DFT results

We ran harmonic transition-state theory on RPBE//rev-vdW-DF2 on the reaction cyclo[C(CH2CH3)CH2CH2CH2CHCH]* → cyclo[C(CH2CH3)CH2CH2CHCHCH]* + H* on Mo(321) and found that its log10 of the forward rate constant in s⁻¹ (200 °C) is 4.3, its log10 of the forward rate constant in s⁻¹ (300 °C) is 5.8, its log10 of the forward rate constant in s⁻¹ (400 °C) is 6.9 and its log10 of the backward rate constant in s⁻¹ (300 °C, per site at unit coverages) is 3.4.
We ran harmonic transition-state theory on r2SCAN+rVV10//rev-vdW-DF2 on the dissociation of Ni(cyclo[CCHCHCHCH])(CH2CHCH2)* into Ni(CH2CHCH2)* and cyclo[CCHCHCHCH]* on Al/Ni-terminated NiAl(110) (remark: the same calculation in rev-vdW-DF2 missed its lab check on barriers) and found that its log10 of the forward rate constant in s⁻¹ (200 °C) is 5.2, its log10 of the forward rate constant in s⁻¹ (300 °C) is 6.7, its log10 of the forward rate constant in s⁻¹ (400 °C) is 7.7 and its log10 of the backward rate constant in s⁻¹ (300 °C, per site at unit coverages) is 9.1.
When the reaction AlF3* → AlF2* + F* on Al/Co-terminated CoAl(110) is calculated with harmonic transition-state theory on r2SCAN+rVV10//rev-vdW-DF2 (remark: the same calculation in rev-vdW-DF2 missed its lab check on barriers; the slab's lower magnetic state isn't used), the log10 of the forward rate constant in s⁻¹ (200 °C) is 7.5, the log10 of the forward rate constant in s⁻¹ (300 °C) is 8.5, the log10 of the forward rate constant in s⁻¹ (400 °C) is 9.2, the log10 of the backward rate constant in s⁻¹ (300 °C, per site at unit coverages) is 11.8 and the log10 of the reaction probability per collision from the gas (300 °C) is 0.0.
We ran harmonic transition-state theory on r2SCAN+rVV10//rev-vdW-DF2 on the reaction CH3C(O)CHCHCHCH* → CH2C(O)CHCHCHCH* + H* on Rh(111) (remark: the same calculation in rev-vdW-DF2 missed its lab check on barriers; the slab's lower magnetic state isn't used) and found that its log10 of the forward rate constant in s⁻¹ (200 °C) is 9.4, its log10 of the forward rate constant in s⁻¹ (300 °C) is 10.0, its log10 of the forward rate constant in s⁻¹ (400 °C) is 10.5 and its log10 of the backward rate constant in s⁻¹ (300 °C, per site at unit coverages) is 6.4.
When the reaction Ir(C2H4)2(Cp)* + O* → Ir(cyclo[CCHCHCHCH])(C2H4)2* + OH* on Ir(111) is calculated with harmonic transition-state theory on RPBE//rev-vdW-DF2 (remark: a lower path, on which other bonds change too, may exist), the log10 of the forward rate constant in s⁻¹ (200 °C, per site at unit coverages) is 7.0, the log10 of the forward rate constant in s⁻¹ (300 °C, per site at unit coverages) is 8.1, the log10 of the forward rate constant in s⁻¹ (400 °C, per site at unit coverages) is 8.8 and the log10 of the backward rate constant in s⁻¹ (300 °C, per site at unit coverages) is -3.7.
When *AlH2Cl → *AlH2 + *Cl over Ru(0001) is calculated with harmonic transition-state theory on rev-vdW-DF2 (remark: this method missed its lab check on barriers; the saddle is mainly another motion than the bond's breaking), the log10 of the forward rate constant in s⁻¹ (200 °C) is 4.8, the log10 of the forward rate constant in s⁻¹ (300 °C) is 6.1, the log10 of the forward rate constant in s⁻¹ (400 °C) is 7.0, the log10 of the backward rate constant in s⁻¹ (300 °C, per site at unit coverages) is 8.9 and the log10 of the reaction probability per collision from the gas (300 °C) is 0.0.
We ran harmonic transition-state theory on r2SCAN+rVV10//rev-vdW-DF2 on the elementary step SiCl3I* → SiCl2I* + Cl* on the Si-terminated (011) surface of PtSi (axes b < a < c) (remark: the same calculation in rev-vdW-DF2 missed its lab check on barriers; further bonds break past the saddle) and found that its log10 of the forward rate constant in s⁻¹ (200 °C) is 8.3, its log10 of the forward rate constant in s⁻¹ (300 °C) is 9.1, its log10 of the forward rate constant in s⁻¹ (400 °C) is 9.7, its log10 of the backward rate constant in s⁻¹ (300 °C, per site at unit coverages) is -6.5 and its log10 of the reaction probability per collision from the gas (300 °C) is -3.3.
When Ti(NH2)F(a) → Ti(NH2)(a) + F(a) on TiN(100)-N/Ti is calculated with harmonic transition-state theory on optB88-vdW//rev-vdW-DF2 (remark: the same calculation in rev-vdW-DF2 missed its lab check on barriers), the log10 of the forward rate constant in s⁻¹ (200 °C) is -6.1, the log10 of the forward rate constant in s⁻¹ (300 °C) is -2.6, the log10 of the forward rate constant in s⁻¹ (400 °C) is -0.1 and the log10 of the backward rate constant in s⁻¹ (300 °C, per site at unit coverages) is 10.9.